According to r2SCAN, Ta4Cu3 [P6/mmm] has an average DOS within approximately ±0.4 eV of the Fermi level of 0.761 states/eV per atom.

At the BEEF-vdW level, triclinic V₉Te₈ [#1] (remark: doubtful: the cells may differ in a second way, such as a distortion that only some of them made, so their differences needn't come from the stated change) shows an average DOS within approximately ±0.4 eV of the Fermi level of 0.728 states/eV per atom.

At the PBEsol level, rock-salt ScN [#225] shows an average DOS within approximately ±0.4 eV of the Fermi level of 0.042 states/eV per atom.

According to TASK, a neutral Al vacancy in orthorhombic ordered In₀.₅Al₀.₅BN₂ [#25] (32-atom host supercell) has a net spin magnetization integrated over the cell of 1 μ_B and a largest local magnetic moment (spin contribution) of 0.371 μ_B.